Computed values

HfGeSe4 (space group I4_1/a) by SevenNet-0 (machine-learned potential) (remark: without LO-TO splitting) -> highest zone-center phonon frequency 207 cm-1